Formula & Symmetry & Case & Method & Remark & Result \\
\hline
BaIrNiSi$_{2}$ & I-4m2, No. 119 & - & DFT (PBEsol) & - & C$_{33}$ 65.99 GPa; C$_{44}$ 56.34 GPa; Poisson's ratio (Voigt–Reuss–Hill average) 0.288; aggregate compressional wave velocity V$_{P}$ 3.885 km s⁻¹; polycrystalline shear wave velocity 2.119 km s⁻¹; elastic Debye temperature θ$_{D}$ 262.4 K \\
Mg2AsN3 & Cmc21 & Se substituting for N (next to 1 As), 1 in 24 & r2SCAN meta-GGA & - & total magnetization of the cell 1 μB; maximum atom-resolved spin moment 0.295 μB \\
Ga5Al3P2As6 & Pm & neutral Ga vacancy (site 2 of 5), 32-atom cell, from the pure elements & PET-OMat-S+D3(BJ) (machine-learned potential) & - & defect formation energy 3.26 eV \\
Na$_{2}$CdGeSe$_{4}$ & I-4, No. 82 & Na$_\text{Cd}$ (q = 0) center, 32-atom cell & DSH & doubtful: the k-mesh, or the interpolation on it, may be too coarse & calculated widest DOS gap near the Fermi level E$_{F}$ 2.727 eV \\
LiSr$_{2}$SiO$_{4}$F & P2$_{1}$/m, No. 11 & Pt$_\text{Li}$ center, 1 in 4 & PET-OMat-S (machine-learned potential) & - & energy of substitution 6.05 eV \\
NiV$_{2}$F$_{12}$ & P-1, No. 2 & two-dimensional structure, 2 layers & LDA+U & - & maximum atom-resolved spin moment 1.759 μB \\
MgY$_{2}$GeO$_{6}$ & R-3, No. 148 & V$_\text{Ge}$ (q = 0) center, 40-atom cell & SOGGA & - & total magnetization of the cell 4 μB; maximum atom-resolved spin moment 0.375 μB \\
ZrV$_{2}$Te$_{6}$ & - & P$_\text{Te}$ center (next to 2 V and 1 Zr) in a sheet, 1 in 18 & r²SCAN+D3(BJ)-ATM & doubtful & spin polarisation near the Fermi level 50.24 %; total magnetization of the cell 7.106 μB \\